First-principles data

formula	symmetry	system	functional	result
Bi2FeInO6	R3	-	r²SCAN+U	rms vibrational amplitude of bismuth along a single axis at T = 0 K 0.032 Å; rms vibrational amplitude of iron along a single axis at T = 0 K 0.040 Å; rms vibrational amplitude of indium along a single axis at T = 0 K 0.033 Å; rms vibrational amplitude of oxygen along a single axis at T = 0 K 0.059 Å
LuAsO₄	I4₁/amd, no. 141	300 K	r2SCAN	frequency at 50% cumulative lattice thermal conductivity for 100 nm grains 80 cm-1; frequency at 90% cumulative lattice thermal conductivity for 100 nm grains 227 cm-1